Computed values

| compound | system | functional | remark | result |
|---|---|---|---|---|
| dried a-SiO2 slab with a free OH coverage of 1.4 nm⁻² and strained Si exposed at the surface | N atom (bonded to 2 C and Zr, and to Si of the surface; one of 2 alike) of intact adsorbed Zr(NMe2)4, surface coverage 0.69 nm⁻² | PBEsol ΔSCF on r2SCAN+rVV10 geometries | its lab check passed, but had no case like this; one small patch, and a learned potential made the glass; the surface is metastable, as it has a lower form | N 1s binding energy (referenced to the vacuum level of the adsorbate-free surface, calibrated to one measured line) 405.12 eV |
| GaN(10-10) with one NH2 on each surface Ga atom and one H on each surface N atom | surface N atom (bonded to 3 H and Ga; donating an H bond to Br, donating an H bond to N; 0.1 Å above the adsorbate-free surface's top heavy atom) beside reacted HBr (split into Br (with no bond to the surface) and H (on N)), surface coverage 1.01 nm⁻² | HSE06 ΔSCF on r2SCAN+rVV10 geometries | its lab check passed, but had no case like this; other products may be lower | N 1s binding energy (referenced to the vacuum level of the adsorbate-free surface, calibrated to one measured line) 404.21 eV; N 1s binding energy shift relative to the substrate peak 3.03 eV |
| β-Si3N4(10-10) surface with 4.5 NH2 and 4.5 NH groups per nm² | surface N atom (bonded to 3 H and Si; donating an H bond to F, donating an H bond to N; level with the adsorbate-free surface's top heavy atom) beside intact adsorbed WF6, surface coverage 0.76 nm⁻² | HSE06 ΔSCF on r2SCAN+rVV10 geometries | its lab check passed, but had no case like this; a bond of the surface opens | N 1s binding energy (referenced to the vacuum level of the adsorbate-free surface, calibrated to one measured line) 404.71 eV; N 1s binding energy shift relative to the substrate peak 3.31 eV |
| bare TiO2 anatase (101) surface | N atom (in C8H24N4Ta; bonded to 2 C and Ta, and to Ti of the surface; one of 3 alike) of the adsorbed product of the step Ta(NMe2)5 → Ta(NMe2)4* + NMe2*, surface coverage 0.86 nm⁻² | r2SCAN ΔSCF on r2SCAN+rVV10 geometries | its lab check passed, but had no case like this; the product may have lower forms | N 1s binding energy (referenced to the vacuum level of the adsorbate-free surface, calibrated to one measured line) 403.63 eV |
| AlN(10-10), with one NH2 on each top Al and one H on each top N | surface N atom (bonded to 2 H and Al, and to Al of the adsorbate; 0.1 Å above the adsorbate-free surface's top heavy atom; one of 2 alike) beside intact adsorbed AlCl3, coverage 1.08 per nm² | HSE06 ΔSCF on r2SCAN+rVV10 geometries | its lab check passed, but had no case like this | N 1s binding energy (referenced to the vacuum level of the adsorbate-free surface, calibrated to one measured line) 403.27 eV; N 1s binding energy shift relative to the substrate peak 2.33 eV |
| monoclinic HfO2(-111) hydroxylated to 2.3 bridged and 2.3 terminal OH groups/nm² | N atom (bonded to 2 C and Sn; N-C 1.44 to 1.45 Å, N-Sn 2.08 Å) of intact adsorbed Sn(NMe2)4, surface coverage 0.76 nm⁻² | r2SCAN ΔSCF on r2SCAN+rVV10 geometries | its lab check passed, but had no case like this; at best metastable, as a reacted form is lower | N 1s binding energy (referenced to the vacuum level of the adsorbate-free surface, calibrated to one measured line) 402.33 eV |
| clean Cu(111) | N atom (bonded to 2 C and Si, and to Cu of the surface) of intact adsorbed SiH3(NMe2), surface coverage 1.14 nm⁻² | PBEsol ΔSCF on r2SCAN+rVV10 geometries | its lab check passed, but had no case like this | binding energy of the N 1s photoemission line (zero at the Fermi level, calibrated using one measured line) 399.07 eV |
| monoclinic ZrO2(010) between TiN(001) electrodes with 5.5 more O per nm² | N atom (bonded to 6 Ti at 2.04 to 2.26 Å; 2.0 Å from the defect's centre; 4.3 Å into the electrode from the electrode's other outer plane) at interstitial H (3.3 Å into the electrode from the electrode's outer plane) in a stack | PBEsol ΔSCF on r2SCAN geometries | atoms' shifts narrowly missed their lab check; one small model of the interface; a lower structure may be missing | N 1s CEBE (zero at EF, scale calibrated to one measured line) 397.29 eV; N 1s CLS vs. the average BE in the defect-free electrode interior -0.11 eV; N 1s core-level shift in the initial-state approximation, relative to the average for atoms inside the electrode in the absence of the defect -0.03 eV; N 1s final-state shift vs. the mean peak position in the electrode interior in the absence of the defect -0.08 eV |
| clean C54-TiSi2(001) | N atom (bonded to 2 C and W) of intact adsorbed W(NtBu)2(NMe2)2, surface coverage 0.64 nm⁻² | RPBE ΔSCF on r2SCAN+rVV10 geometries | its lab check passed, but had no case like this; the thin slab distorts; the surface is metastable, as it has a lower form; partly dissociated, with a bond stretched by over 18%; a bond of the surface opens | binding energy of the N 1s photoemission line (zero at the Fermi level, calibrated using one measured line) 397.69 eV |
| SiO2 (nitrided) on SiC (4H polytype, (11-20) plane) | N atom (bonded to 1 C at 1.55 Å and 2 Si at 1.78 to 1.80 Å; bonded to the added C; 0.9 Å into the 4H-SiC from the interface) at C on Si's site (charge 0; 0.9 Å into the 4H-SiC from the interface) in a stack | PBEsol ΔSCF on HSE06 geometries | atoms' shifts narrowly missed their lab check; one small model of the interface | N 1s CEBE (zero at EV of 4H-SiC, scale calibrated to one measured line) 397.13 eV |
| NH2-, OH- and NH-terminated amorphous Si2N2O (1.7, 3.4 and 3.4 per nm², respectively) | surface N atom (bonded to 2 H and Si, and to C of the adsorbate; donating 2 H bonds to N; 0.7 Å below the adsorbate-free surface's top heavy atom) beside intact adsorbed butanal, surface coverage 0.85 nm⁻² | PBEsol ΔSCF on r2SCAN+rVV10 geometries | its lab check passed, but had no case like this; one small patch, and a learned potential made the glass; the surface is metastable, as it has a lower form | N 1s binding energy (referenced to the vacuum level of the adsorbate-free surface, calibrated to one measured line) 404.72 eV; N 1s binding energy shift relative to the substrate peak 2.43 eV |
| hydroxylated α-Al2O3(0001) slab carrying 15.3 bridging OH groups per square nanometer of surface | N atom (in a molecule with no bond to the surface; bonded to 2 C and Si; accepting an H bond from O) of intact adsorbed trimethyl(pyrrolidino)silane, surface coverage 0.73 nm⁻² | PBEsol ΔSCF on r2SCAN+rVV10 geometries | its lab check passed, but had no case like this | N 1s binding energy (referenced to the vacuum level of the adsorbate-free surface, calibrated to one measured line) 402.93 eV |
| hydroxyl-covered monoclinic ZrO2(-111) with a bridging OH density of 4.5 × 10¹⁴ cm⁻² | N atom (bonded to 2 C and Ta; one of 5 alike) of intact adsorbed Ta(NMe2)5, surface coverage 0.75 nm⁻² | PBEsol ΔSCF on r2SCAN+rVV10 geometries | its lab check passed, but had no case like this; at best metastable, as a reacted form is lower; a bond of the surface opens | N 1s binding energy (referenced to the vacuum level of the adsorbate-free surface, calibrated to one measured line) 401.86 eV |